Simulation summary

PBEsol gives C at the Σ9 (111)/(-1-15)[1-10] asymmetric tilt grain boundary in fcc Cu (1.0 solute atoms per nm²) (remark: the same calculation in r2SCAN missed its lab check; a lower structure may exist) a ΔE_seg of the lowest-energy segregation site vs. the most stable bulk Cu site (negative = favourable) of -0.71 eV.